First-principles data

Task: estimate the r²SCAN+D3(BJ) result for WMo2S5Te (P3m1).
Answer: formation energy per atom -0.86 eV atom⁻¹

Q: What does DFT (r2SCAN) give for ordered VGe0.75Sn0.25 (R3m)?
A: The formation energy per atom is 0.09 eV atom⁻¹.

Task: estimate the PET-OMAD-S (machine-learned potential) result for Ag1 Ca1 Cd1 In1 (F-43m).
Answer: formation energy per atom -0.31 eV atom⁻¹

Q: What does DFT (LDA) give for Bi2 O5 V1 (Cmc21) (remark: doubtful)?
A: The formation energy per atom is -1.78 eV atom⁻¹.

Task: estimate the DFT (r2SCAN) result for Ba2 Ge1 Te4 (P21/m).
Answer: formation energy per atom -1.24 eV atom⁻¹

Task: estimate the r²SCAN+D3(BJ) result for Be1 S1 Se1 Te1 Zn2 (C2) (remark: doubtful: it includes the strain energy of another functional's geometry).
Answer: formation energy per atom -0.75 eV atom⁻¹

Task: estimate the mBEEF result for NaMgSb (P4/nmm).
Answer: formation energy per atom -0.57 eV atom⁻¹

Task: estimate the DFT (PBEsol) result for Cr1 Mg1 Ti2 (P4/mmm).
Answer: formation energy per atom 0.07 eV atom⁻¹